Computed values

r2SCAN gives the 16 O atoms (those within 4 Å of the defect) at an O vacancy holding two H (charge 0; as two H on metals; the missing O was bonded to 1 Ga and 3 Zn; nearest metals Zn at 1.7 Å, Zn at 1.9 Å, Zn at 2.5 Å, Ga at 3.1 Å and In at 3.4 Å) in amorphous InGaZnO4 (remark: not checked against measurements; a learned potential made the glass) an average defect-induced change in the initial-state O 1s binding energy of the same atoms of -0.12 eV.
PBEsol on HSE06 geometries predicts that the model's 3 O atoms bonded to one Hf and one Si in the amorphous SiO2 on the channel's lower face in a stack of HfO2 on Si(001) with a nitrided SiO2 interfacial layer (remark: atoms' shifts narrowly missed their lab check; one small model of the interface; includes this model's interface dipole) has a mean O 1s binding energy shift in the initial-state approximation with respect to the average line position within the amorphous SiO2 on top of the channel of -0.40 eV, a minimum initial-state O 1s BE shift vs. the mean BE inside a-SiO2 on the channel's top face of -0.59 eV and a maximum initial-state (IS) O 1s core-level binding-energy shift, with zero at the mean line inside the a-SiO2 film on the top surface of the channel of -0.21 eV.